Calculated properties

## wurtzite gallium nitride (P63mc), F–Fe defect pair (F(N)–Fe(Ga)), charge +1, spin 2, about Cs symmetry, nucleus: Ga with 4 N at 1.94 to 1.96 Å, 2.88 Å from the atom with the most spin, mean of 2 alike
DD-PBE0 on HSE06 geometries results
⁶⁹Ga quadrupole coupling constant: 3.32 MHz
local spin population from Voronoi analysis: 0.001 electrons